* In4NAs3 in P-4m2, P substituting for N, 1 in 4: SOGGA (remark: doubtful: it includes the strain energy of another functional's geometry) ΔE<sub>sub</sub> -1.31 eV